DFT-r2SCAN gives Pu2TaRh9 in P-3m1 (remark: doubtful: a missing or small moment may come from starting with too little spin, or none) an atomic volume of 15 A^3/atom.
DFT-r2SCAN gives Hg2SSe in I-42d an atomic volume of 28 A^3/atom.
DFT-r2SCAN predicts that Hf4RuRh3 in I4/mmm has an atomic volume of 17 A^3/atom.
DFT-PBEsol predicts that BaSrUNiO6 in F-43m has an atomic volume of 14 A^3/atom.
DFT-PBEsol gives Hf11ZrFe2Ni2 in Amm2 an atomic volume of 18 A^3/atom.
DFT-PBEsol predicts that NbAl4 in Cm has an atomic volume of 17 A^3/atom.
DFT-PBEsol gives Ni8Sb in I4/mmm an atomic volume of 11 A^3/atom.
r²SCAN+D3(BJ) predicts that LaFCl2 in Cmcm has an atomic volume of 24 A^3/atom.
r²SCAN+D4 gives MgHg2Zn2Se5 in I-4m2 an atomic volume of 26 A^3/atom.
DFT-r2SCAN predicts that Ru3RhAl4 in Fmmm has an atomic volume of 13 A^3/atom.
PET-OMat-S (machine-learned potential) gives VCr in Imma an atomic volume of 12 A^3/atom.
SevenNet-l3i5 (machine-learned potential) predicts that W6Mo in I4/mmm has an atomic volume of 16 A^3/atom.